Simulation summary

1. gallium mononitride, Pt substitutional on Ga (PtGa), q = +1, S = 1, approx. Cs point group: DD-PBE0 on HSE06 geometries (remark: the ground state is unsure) net spin on all the Ga atoms 0.08 electrons, net spin on all the N atoms 1.03 electrons, net spin on all the Pt atoms 0.90 electrons
2. monoclinic zirconium(IV) oxide, N–Ga complex (NO–GaZr), defect charge -1, S = 1/2, O position (3 × Zr, d$_{avg}$ = 2.09 Å), ~C1 point symmetry: HSE06 (remark: this charge is never the stable one) net spin on all the Ga atoms -0.01 electrons, net spin on all the N atoms 0.89 electrons, net spin on all the O atoms 0.12 electrons, net spin on all the Zr atoms -0.01 electrons
3. β-Ga2O3 (space group C2/m), Rh on Ga's site, charge +1, spin 1/2, on the Ga site with 6 O at a mean 2.00 Å, about Cs symmetry: r2SCAN on HSE06 geometries net spin on all the Ga atoms 0.00 electrons, net spin on all the O atoms 0.37 electrons, net spin on all the Rh atoms 0.63 electrons
4. gallium monophosphide, W substitutional on Ga (WGa), +1 charge state, spin-1, nearly tetrahedral (T$_{d}$): HSE06 net spin on all the Ga atoms 0.32 electrons, net spin on all the P atoms 0.18 electrons, net spin on all the W atoms 1.50 electrons